{"compound": "Ga2Ru", "space_group": "Fddd, #70", "system": "on the lattice of RuAl2", "method": "rev-vdW-DF2", "remark": "doubtful: the gap is so narrow that the bands may be crossed or inverted", "calculated smallest direct gap [eV]": 0.772}
{"compound": "GeSiO4", "space_group": "P2_1, #4", "system": "+0.75% biaxial strain in the (001) plane", "method": "GGA-PBE", "average electron effective mass [m_e]": 0.57}
{"compound": "Li3SrInTe4", "space_group": "P-43m", "method": "SevenNet-0+D3(BJ) (machine-learned potential)", "bulk modulus B0 [GPa]": 26}
{"compound": "LaCsCl4", "space_group": "R-3m, #166", "method": "WC", "remark": "without LO-TO splitting", "top zone-centre optical mode [cm^-1]": 247}
{"compound": "SnZnO2", "space_group": "P4mm", "method": "PBE+D3", "remark": "doubtful", "hole conductivity effective mass (directional harmonic mean) [m_e]": 0.904}
{"compound": "TaNb2TiC4", "space_group": "P2/m, #10", "system": "+4.5% uniaxial strain along [100]", "method": "r²SCAN", "calculated energy band gap [eV]": 0.00}
{"compound": "Lu2BiAlO6", "space_group": "I4/m", "method": "GGA-PBEsol", "formation energy [eV atom⁻¹]": -2.47}
{"compound": "TiMoS3Se", "space_group": "P3m1", "method": "GFN1-xTB (tight binding)", "remark": "doubtful: it relaxed to a cell whose proportions differ from the given one's by over 8%", "bulk modulus B0 [GPa]": 52}
{"compound": "Cd5HgS3Se3", "space_group": "Cm", "method": "GGA-PBE", "formation energy [eV atom⁻¹]": -0.56}
{"compound": "Sc2AlGaN4", "space_group": "P-1", "system": "P-1 order with 60% unlike pairs", "method": "r2SCAN+rVV10", "remark": "doubtful: it includes the strain energy of another functional's geometry", "formation energy [eV atom⁻¹]": -1.51}
{"compound": "MoZnSr2O6", "space_group": "Fm-3m, #225", "system": "+2.25% biaxial strain in the (110) plane, other dimensions held", "method": "MACE-MPA-0 (machine-learned potential)", "E_strained − E_unstrained [meV per atom]": 11.84, "average in-plane stress (tensile positive) [GPa]": 6.105}
{"compound": "Zn2Mn6CSe", "space_group": "P4/mmm, #123", "method": "MACE-MPA-0 (machine-learned potential)", "lowest zone-center optical phonon frequency (negative if imaginary) [cm^-1]": -159.5}
{"compound": "SnPdCuAg", "space_group": "R3m, #160", "system": "at 3 GPa", "method": "r²SCAN", "DOS within ~0.2 eV of EF [states/eV per atom]": 0.307}
{"compound": "TiWO4", "space_group": "I-4m2, #119", "system": "+1.2% shear strain between [100] and [001]", "method": "DFT-LDA", "calculated energy band gap [eV]": 0.00}
{"compound": "SnGeO4", "space_group": "Pmn2_1, #31", "method": "GGA-PBEsol", "average electron effective mass [m_e]": 0.19}
{"compound": "Pb2HfTiO6", "space_group": "P4mm", "method": "GGA-PBE", "volumetric mass density [g/cm3]": 8.853, "average nearest-neighbor distance [Å]": 2.078, "cell length a [Å]": 4.029, "c-axis lattice parameter [Å]": 8.513}
{"compound": "Li2MnV3O8", "space_group": "P63mc", "method": "GGA-PBE", "cell length a [Å]": 5.758, "c-axis lattice parameter [Å]": 9.765, "volumetric mass density [g/cm3]": 4.141, "average nearest-neighbor distance [Å]": 1.921, "shortest O nearest-neighbour distance [Å]": 1.805, "d_max from O to its first coordination shell [Å]": 2.184}
{"compound": "GaIn2N3", "space_group": "I4/mmm, #139", "method": "GGA-PBE", "remark": "doubtful: the gap is so narrow that the bands may be inverted", "average electron effective mass [m_e]": 0.08}
{"compound": "Cd3ZnS2Se2", "space_group": "Pm", "system": "+2.4% biaxial strain in the (001) plane", "method": "GGA-PBE", "hole conductivity effective mass (directional harmonic mean) [m_e]": 0.280}
{"compound": "Hg2STe", "space_group": "P3m1, #156", "method": "DFT-LDA", "cell volume per atom [Å³ per atom]": 28.9}
{"compound": "nickel monoaluminide (NiAl)", "space_group": "R-3m, #166", "system": "on the lattice of NiPt", "method": "GGA-PBE", "DOS within ~0.2 eV of EF [states/eV per atom]": 0.513, "Fermi-surface average of vF [10⁵ m/s]": 5.121, "maximum spin magnetic moment on a single atom [μB]": 0.000}
{"compound": "In3GaTe4", "space_group": "I422", "system": "+3% biaxial strain in the (110) plane", "method": "HSEsol", "calculated smallest direct gap [eV]": 0.728}
{"compound": "InNi2Ti2P", "space_group": "R3m, #160", "method": "r²SCAN", "single-crystal elastic constant C33 [GPa]": 250.5, "single-crystal elastic constant C44 [GPa]": 77.55}
{"compound": "MoNbTe4", "system": "2D sheet", "method": "optB88-vdW", "DOS within ~0.2 eV of EF [states/eV per atom]": 0.747}